Simulation summary

CeO<sub>2</sub> (Fm-3m), fluorite structure, (001)[100] shear, other stress components relaxed
functional: RPBE
true shear stress τ at γ = 1.4%: 0.56 GPa
true shear stress τ at γ = 3.5%: 1.41 GPa
true shear stress τ at γ = 7%: 2.80 GPa
true shear stress τ at γ = 10.5%: 4.18 GPa
true shear stress τ at γ = 14%: 5.51 GPa
true shear stress τ at γ = 17.5%: 6.77 GPa

gas-phase abstraction Ru(CH3)Cp(CO)2 + O → Ru(CH2)Cp(CO)2 + OH
functional: ωB97M-V//ωB97X-D3(BJ)
remark: this method missed its lab check on transition metals' reaction enthalpies
reaction enthalpy ΔH<sub>r</sub> (298 K): -13.9 kJ mol⁻¹
Gibbs free energy of reaction at 100 °C and 1 bar: -28.4 kJ mol⁻¹
Gibbs free energy of reaction at 200 °C and 1 bar: -32.5 kJ mol⁻¹
Gibbs free energy of reaction at 300 °C and 1 bar: -36.7 kJ mol⁻¹
Gibbs free energy of reaction at 400 °C and 1 bar: -41.0 kJ mol⁻¹

Cr_i in amorphous InGaZnO<sub>4</sub>, charge state q = +4, electron chemical potential at midgap, average over the cells' most stable sites
functional: r²SCAN+rVV10 on r²SCAN geometries
remark: not checked against measurements; a learned potential made the glass
solution energy relative to bulk Cr: -3.92 eV
incorporation energy relative to an isolated Cr atom: -7.67 eV

otherwise hydrogen-covered silicon (111) face, band of the antisymmetric deformation of SiH3 bonded to Si (2 modes per cell) at the reacting site after the step SiH4(g) → SiH3* + H* (at two neighbouring top atoms (bare Si and bare Si)), cell covering 1.2 square nanometres
functional: r²SCAN+rVV10
remark: not checked against measurements; the product may have lower forms
absolute IR intensity A per cell (E-field perpendicular to the surface): 0.0 km/mol

the aqueous cleavage of the Si-O bond of Si(OH)F2-OSiH3 (a cluster model of SiO2) by HF, no further explicit waters, etchant at 1 mol/L, associative path
functional: PBE0-D3(BJ)/SMD//B3LYP-D4
remark: this method missed its lab check; the change with temperature is unreliable
log₁₀(k<sub>TST</sub>/s⁻¹) per bond (80 °C, [etchant] = 1 M): -2.3

H-decorated O vacancy near the Al<sub>2</sub>O<sub>3</sub> interface on the As-terminated GaAs(001) surface, 1.8 Å into amorphous Al<sub>2</sub>O<sub>3</sub> from interface 1, the upper As-terminated GaAs(001) face against Al<sub>2</sub>O<sub>3</sub>
functional: HSE06
remark: one site in one model; one charge is only metastable; its depth differs with its charge; this method missed its lab check
ε(0/-1) − E<sub>VBM</sub>, GaAs: -0.33 eV

the aqueous equilibrium [Co(C3H4N2)2(H2O)4]²⁺ ⇌ [Co(C3H4N2)2(OH)(H2O)2]⁺ + H2O + H⁺, ligand, in any protonation state: imidazole
functional: ωB97M-V/SMD//B3LYP-D4 with no outer waters and a literature proton hydration energy
remark: this method missed its lab check; the method's mean absolute error on like measurements is 4.1 log units
pKa (25 °C): 9.6
standard Gibbs energy of reaction (Δ<sub>r</sub>G°) at 25 °C: 54.8 kJ mol⁻¹

Al(CH<sub>2</sub>CHCH<sub>2</sub>)I<sub>2</sub> on the Al-terminated (10-11) surface of Ni<sub>2</sub>Al<sub>3</sub>
functional: RPBE//rev-vdW-DF2
remark: the same calculation in rev-vdW-DF2 missed its lab check
adsorption energy E<sub>ads</sub> (negative = bound): -1.98 eV
ΔE<sub>form</sub> (ref. Al(s), CH<sub>4</sub>(g), HI(g), H<sub>2</sub>(g)): -0.16 eV

the reaction WO(C6H6)* → W(C6H6)* + O* on W(110)
functional: harmonic transition-state theory on RPBE//rev-vdW-DF2
remark: an adsorbate's ring lies on the surface, and has nearly left its metal; the barrier may be far too high, as the path may not begin at the reactant's lowest pose
log10 of the rate constant of the forward reaction in s⁻¹ at 200 °C: 0.4
log10 of the rate constant of the forward reaction in s⁻¹ at 300 °C: 2.6
log10 of the rate constant of the forward reaction in s⁻¹ at 400 °C: 4.2
log10 of the reverse rate constant in s⁻¹ at 300 °C, per site at unit coverages: 3.7

Mo (Im-3m), randomly placed Ge atoms on Mo sites, 6.0 per 100 lattice sites
functional: PBEsol
N(E<sub>F</sub>): 0.58 states/(eV atom)

otherwise adsorbate-free InSb(110) surface, reaction Cl* → Cl(g) (desorption of a radical) at a surface In atom, with a bare neighbouring Sb atom, 1.80 nm² surface cell
functional: HSE06-D3(BJ)//r²SCAN+rVV10
remark: not checked against measurements; its electronic state is in doubt
desorption reaction energy: 2.55 eV

gas-phase dissociative electron attachment e⁻ + Te(OiPr)2 → Te(OiPr)⁻ + OiPr
functional: CCSD(T)//ωB97X-D3(BJ)
remark: not checked against measurements
reaction threshold energy from thermochemistry at 0 K: 0.69 eV

Rh (Fm-3m), (111) cleavage through a layer of substitutional Ca on Rh sites, 1 Ca per 4 primitive in-plane unit cells (planar density 4.0 × 10¹⁴ cm⁻²), electrically neutral cell, fracture plane between layers initially 2.19 Å apart
functional: r²SCAN+rVV10 on r²SCAN geometries
remark: the same calculation in r2SCAN missed its lab check; r2SCAN probably overstates the clean faces' magnetism
segregation energy per Ca atom from the bulk to the relaxed fracture surface (negative for an embrittler): -1.97 eV
relative change in relaxed W<sub>sep</sub> vs. the pure crystal: -23.7 %

AlP (F-43m) with Be on 3.12% of the Al sites (7.6×10²⁰ cm⁻³), periodic array of neutral dopants, at the undoped r2SCAN lattice, no spin-orbit coupling
functional: LAK on r²SCAN geometries
remark: the same calculation in HSE06 missed its lab check
computed band-gap change ΔE<sub>g</sub> for jellium hole doping of the pure host to the same carrier concentration: 0.025 eV
hole optical mass in the jellium-doped pure host at equal carrier density: 0.674 m0
unscreened plasma energy of the undoped host at the same hole concentration with a jellium background: 1.25 eV

polar orthorhombic Hf<sub>0.5</sub>Zr<sub>0.5</sub>O<sub>2</sub> with Ti substituting for 12.5% of the cations, (001)-oriented film, ε = -2% (biaxial), one Hf<sub>14</sub>Zr<sub>14</sub>Ti<sub>4</sub>O<sub>64</sub> special quasirandom structure, monodomain, x1 along the long cell axis, x3 along P referenced to fluorite
functional: LDA
remark: not checked against measurements
C<sub>44</sub>: 90 GPa
C<sub>55</sub>: 103 GPa
C<sub>66</sub>: 152 GPa

wurtzite GaN (P6<sub>3</sub>mc), Fe–Be complex (Fe<sub>Ga</sub>–Be<sub>i</sub>), lowest-energy configuration for each charge state
functional: HSE06
remark: not checked against measurements
shift of the defect formation energy on -1.5% hydrostatic volume change, q = +2, Fermi level pinned at the valence band maximum: 145 meV
shift of the defect formation energy on +1.5% hydrostatic volume change, q = +2, Fermi level pinned at the valence band maximum: -143 meV
strain-induced shift in formation energy under -2% in-plane biaxial strain on (001), q = +2, E<sub>F</sub> = E<sub>VBM</sub>: 320 meV
strain-induced shift in formation energy under +2% in-plane biaxial strain on (001), q = +2, E<sub>F</sub> = E<sub>VBM</sub>: -52 meV
ΔE<sub>form</sub> (-1% strain, uniaxial stress ∥ [100], q = +2, E<sub>F</sub> at VBM, most stable orientation): 119 meV
ΔE<sub>form</sub> (+1% strain, uniaxial stress ∥ [100], q = +2, E<sub>F</sub> at VBM, most stable orientation): 13 meV

a bilayer of GaSe-type GaInS2 (S-In-Ga-S from the bottom) on PtSe2 in AbC BaaB stacking, sites lettered from the bottom, anions in capitals, strained to a common lattice
functional: optB86b-vdW
remark: not checked against measurements
E<sub>VBM</sub> − E<sub>vac</sub> (top side): -5.418 eV
conduction band minimum relative to the top vacuum level: -4.303 eV

fluorinated monoclinic HfO2(001), with 7.6 bridging F per nm², O atom (bonded to H and O, and to Hf of the surface; donating an H bond to F, donating an H bond to O; one of 2 alike) of intact adsorbed H2O2, coverage 0.95 per nm²
functional: r²SCAN ΔSCF on r²SCAN+rVV10 geometries
remark: its lab check passed, but had no case like this; one of several forms of this termination; the surface is metastable, as it has a lower form; less sure, as electrons probably drifted into a level that the hole pulls down
O 1s binding energy (referenced to the vacuum level of the adsorbate-free surface, calibrated to one measured line): 540.36 eV
O 1s binding energy shift relative to the substrate peak: 3.92 eV
final-state contribution to the O 1s core-level shift relative to the substrate peak: 1.41 eV

a-InGaZnO<sub>4</sub> functionalized with OH at 6.9 groups/nm², surface Ga atom (bonded to 3 O, and to N of the adsorbate; 1.2 Å below the adsorbate-free surface's top heavy atom) beside the adsorbed product of the step O-Ti(NMe2)3* + H2O → O-Ti(NMe2)2(OH)* + HNMe2 (earlier: Ti(NMe2)4 binds at O-H and loses NMe2 as HNMe2), coverage = 0.86/nm2
functional: r²SCAN ΔSCF on r²SCAN+rVV10 geometries
remark: its lab check passed, but had no case like this; one small patch, and a learned potential made the glass; the surface is metastable, as it has a lower form; its calibration, in a metal, may not carry over; the product may have lower forms
Ga 2p3/2 binding energy (referenced to the vacuum level of the adsorbate-free surface, calibrated to one measured line): 1121.99 eV

restructured variant of non-crystalline Si<sub>3</sub>N<sub>4</sub> carrying both NH and F, one impact of a neutral 25 eV Br atom, normal incidence, impact parameter 1.77 Å to H (0.7 Å above the top) and 1.30 Å to N (at the top), slab at 0 K
functional: r²SCAN+rVV10 on r²SCAN geometries
remark: not checked against measurements; a longer run might end differently; one trajectory, not a mean; a learned potential made the glass
residual energy change of the relaxed slab with the Br and everything it emitted, at rest, versus the pristine slab and the isolated projectile: -0.80 eV

zinc-blende CdTe (F-43m), H on Te's site
functional: r²SCAN+rVV10 with HSE06 band edges
remark: this method missed its lab check
highest stable charge state: 1 e
lowest charge state that is stable: -1 e

N on O's site near the interface of Al2O3 on Al0.25Ga0.75N(0001), 0.7 Å into the amorphous Al2O3 from interface 1, the Ga face, (0001), of Al0.25Ga0.75N against Al2O3, at a site bonded to 2 Al + 1 Ga
functional: HSE06
remark: one site in one model
total spin magnetic moment (q = 0): 1 μB
N–Ga bond length, the shortest bond of the N atom, in charge state 0: 1.846 Å
IAO atomic charge of N for the defect in charge state 0: -0.69 e
largest atomic Hirshfeld spin population, on N, charge state 0: 0.73 μB

HfZrO<sub>4</sub> (Pc), oxygen–zirconium divacancy (V<sub>O</sub>–V<sub>Zr</sub>), O site, 2 Hf + 1 Zr neighbours at a mean 2.11 Å, net moment 0 μB at charge +2 and 1 μB at charge +1, metastable form at charge +2
functional: HISS
remark: a lower electronic state was found; one vibration describes it poorly; the host also self-traps holes; such barriers missed their lab check, and real ones can be far lower
E<sub>b</sub>,p (classical, CC diagram, q = +1 before capture): 0.45 eV
Marcus hole-capture barrier, q = +1: 0.35 eV

bixbyite In<sub>2</sub>O<sub>3</sub>, Os-for-In substitution (Os<sub>In</sub>), charge +1, spin 1, on the In site with 6 O at a mean 2.18 Å, about Ci symmetry, nucleus: In with 6 O at 2.12 to 2.22 Å, 3.83 Å from the atom with the most spin, mean of 4 alike
functional: PBEsol on HSE06 geometries
¹¹⁵In nuclear quadrupole coupling constant: -121 MHz
Voronoi spin population of the atom: 0.003 electrons

ligand exchange between [WO<sub>3</sub>(OH)]⁻ and C<sub>2</sub>H<sub>4</sub>O<sub>3</sub> yielding [WO<sub>2</sub>(C<sub>2</sub>H<sub>2</sub>O<sub>3</sub>)(OH)]⁻ and H<sub>2</sub>O in aqueous solution, ligand, in any protonation state: glycolate
functional: ωB97M-V/SMD//B3LYP-D4 with no outer waters
remark: not checked against measurements, and ωB97M-V/SMD's mean absolute error on binding constants is 9.3 log units
log_10 K (25 °C): 6.2
standard Gibbs energy of reaction (Δ<sub>r</sub>G°) at 25 °C: -35.2 kJ mol⁻¹

a-InGaZnO (In:Ga:Zn = 1:4:1), O atom (neighbours Ga at 1.86 Å (which has 3 O), Ga at 1.89 Å (4 O), Ga at 1.93 Å (4 O); 3.22 Å from the defect) at an O vacancy with one H 3.0 Å away (charge 0; as a hydroxyl; the missing O was bonded to 1 In and 2 Ga; the metals nearest to the vacant site are Ga at 1.4 Å, In at 1.7 Å, Ga at 1.7 Å, Ga at 3.3 Å and Ga at 3.4 Å)
functional: LAK on r²SCAN geometries
remark: a learned potential made the glass; it may ionize in a larger cell
integrated s spin density within the atom's PAW sphere: 0.012 electrons
p-orbital spin population in the atom's PAW sphere: 0.036 electrons

zinc-blende GaAs (F-43m), vanadium-for-Ga substitution, charge -1, spin 3/2, about C3v symmetry, nucleus: Ga with 4 As at 2.44 to 2.47 Å, 3.98 Å from the atom with the most spin, mean of 6 alike
functional: DD-PBE0 on HSE06 geometries
remark: the isotropic part lacks core polarization
isotropic hyperfine parameter a(⁶⁹Ga): 38.4 MHz
axial hyperfine coupling constant b of ⁶⁹Ga (with A∥ = a + 2b): 0.69 MHz

reaction of NbF<sub>2</sub>I<sub>3</sub> with HI to form NbFI<sub>4</sub> and HF in the gas phase
functional: CCSD(T)//ωB97X-D3(BJ)
remark: the same calculation in ωB97M-V missed its lab check on activation energies; its basis overbinds saddles with such heavy atoms, so the barrier is probably too low
activation enthalpy ΔH‡ at 298 K for the singlet pathway from isolated reactants: 46.9 kJ mol⁻¹

a Si dangling bond (backed by two Si and one O) near the interface of SiO2 on Si(001), 1.2 Å into the Si from interface 1, total charge 0, reaction: Si-H + HCl → Si-Cl + H2
functional: HSE06
remark: one path at one site in one model; the reactants have a lower arrangement; not checked against measurements
E<sub>TS</sub> − E<sub>IS</sub>: 0.92 eV
energy of reaction (final minus initial state): -1.33 eV

bare AlN(10-10), etch step SOCl2(g) → Cl (on 1 Al) + SOCl (on 1 Al and 1 N), with the surface's Al-N formed, and Al-N parted (SOCl2 breaking its S-Cl bond), 0.93 nm² cell
functional: r²SCAN+rVV10
remark: a lower product lies off this path; crowded by its periodic images
change in the slab's outward dipole per simulation cell from the unreacted surface to the products before desorption: -0.44 e Å

tetragonal (P42/nmc) Hf0.5Zr0.5O2 with Ba on 6.25% of the cation sites and Nb on 12.5% of the cation sites, stress-free, one quasi-random Hf13Zr13Nb4Ba2O64 cell
functional: PBEsol
remark: not checked against measurements; the tetragonal cell is distorted, and is tetragonal only on average
minimum pseudocubic lattice parameter: 5.117 Å
pseudocubic lattice parameter b<sub>pc</sub>, with a<sub>pc</sub> ≤ b<sub>pc</sub> ≤ c<sub>pc</sub>: 5.118 Å
largest of the three pseudocubic cell lengths: 5.296 Å

Al vacancy near the interface of Si<sub>3</sub>N<sub>4</sub> on the polar faces of Al<sub>0.25</sub>Ga<sub>0.75</sub>N, 5.8 Å into the Al0.25Ga0.75N from interface 1, the metal face, (0001), of Al0.25Ga0.75N against Si3N4, at a site bonded to 4 N, Fermi level at the VBM of Al0.25Ga0.75N, against fcc Al
functional: HSE06
remark: one site in one model; a hybrid's energy for a metal is a doubtful reference; not checked against measurements
defect formation energy in charge state 0: 9.69 eV
defect formation energy in charge state -1: 11.19 eV
defect formation energy in charge state -2: 13.07 eV
defect formation energy in charge state -3: 15.40 eV